crystal  case  theory  remark  result
unsupported (111) nanosheet comprising 5 cationic layers of orthorhombic Pca21-HfO2  c as the polar axis, uptake of 3 H2O per surface plus transfer of 1 H⁺ from the positive to the negative surface, cell area 45 Å²  r2SCAN+rVV10  the same calculation in HSE06 missed its lab check; sensitive to the arrangement of H; the k-mesh can miss a band edge  E_vac − E_VBM(bulk) at the positive polar surface 7.05 eV; IP (bulk VBM, P⁻ surface) 6.08 eV
a free-standing (111) film of 3 cation layers cut from polar orthorhombic (Pca21) Hf0.5Zr0.5O2  polar axis c, Hf and Zr in alternate planes, 1×2 cell, with 1 × (O²⁻ added on the positive face and O²⁻ taken off on the negative face) per 91 Å² cell  one-shot HSE06 on r2SCAN+rVV10 orbitals and geometries  this method missed its lab check; the k-mesh can miss a band edge  E_vac − E_VBM(bulk) at the positive polar surface 8.07 eV; IP (bulk VBM, P⁻ surface) 7.91 eV
a free-standing (100) film of 4 cation layers cut from polar orthorhombic (Pca21) ZrO2  polar axis c, with 2 H2O taken up on each face per 26 Å² cell  HSE06 on r2SCAN+rVV10 geometries  this method missed its lab check; sensitive to the arrangement of H; the k-mesh can miss a band edge  mean bulk-based ionization potential (IP) of the top and bottom surfaces 7.01 eV